First-principles data

compound	system	theory	remark	offset of the solid's Fermi-referenced Hf 4f binding energy from the vacuum-referenced Hf 4f ionization energy of gaseous HfF4 [eV]
TiN(001)/monoclinic HfO2(010)/TiN(001) capacitor	Hf atom (bonded to 7 O at 2.06 to 2.35 Å and 1 N at 2.68 Å; 2.7 Å into the monoclinic HfO2(010) from the electrode's outer plane) in a stack	PBEsol ΔSCF on r2SCAN geometries	atoms' shifts narrowly missed their lab check; one small model of the interface; the stack has a lower, rebuilt form; a final state screened by an electron from the metal, up to 1 eV under the poorly screened one; the oxide's binding energies are probably too high	-7.87